DFT results

Crystal; Space group; Case; Functional; Remark; Result
wurtzite CdS; P63mc; Y on Cd's site; DD-RSH-CAM; -; "distance from the Y atom to its nearest neighbour, S (charge +1) 2.58 Å; displacement of the Y atom from the lattice site (charge +1) 0.07 Å"
Y-for-Mo substitution in a freestanding 2H-phase MoS₂ monolayer; -; -; DFT-HSE06; such sites, shapes and spins missed their lab check; "distance from the Y atom to its nearest neighbour, S (charge +1) 2.62 Å; Bader charge of the Y atom (charge +1) 1.81 e; distance from the Y atom to its nearest neighbour, S (charge 0) 2.61 Å; Bader charge of the Y atom (charge 0) 1.80 e; distance from the Y atom to its nearest neighbour, S (charge -1) 2.60 Å; Bader charge of the Y atom (charge -1) 1.78 e"